DFT results

Compound & System & Theory & Remark & Result \\
\hline
gaseous Sn(nBu)Cl2 & name: butyldichlorotin & r²SCAN-D4//ωB97X-D3(BJ) & not checked against measurements & vertical ionization energy 8.27 eV; ionization energy (adiabatic) 7.32 eV; EA (vertical) 2.21 eV; EA_adiab 2.98 eV; E(neutral) − E(anion) at the anion's equilibrium geometry 3.26 eV \\
gaseous GaH2Br & name: bromodihydridogallium & r²SCAN-D4//ωB97X-D3(BJ) & this method's mean absolute error is over its lab check's limit & vertical ionization energy 10.19 eV \\